Computed values

formula & theory & work of separation [J/m²] & shortest distance across [Å] & interface dipole [eV] \\
\hline
trigonal La$_2$O$_2$Se(0001) with a rhombohedral Ba$_3$P$_2$O$_8$(0001) overlayer & r²SCAN+rVV10 & 0.44 & 2.55 & -2.07 \\
cubic Sr$_3$BiN(110) with an orthorhombic YBO$_3$(100) overlayer & r²SCAN+rVV10 & 1.38 & 2.12 & 1.06 \\